Compound; Functional; Remark; 0 K thermochemical limit for the reaction [eV]
As(CF3)⁻ + H dissociation channel of electron attachment to an isolated AsH(CF3) molecule; CCSD(T)//ωB97X-D3(BJ); not checked against measurements; 1.17
the gas-phase dissociative ionization e⁻ + TaCl5(CO) → TaCl5⁺ + CO + 2 e⁻; B2GP-PLYP-D3(BJ)//ωB97X-D3(BJ); not checked against measurements; 10.70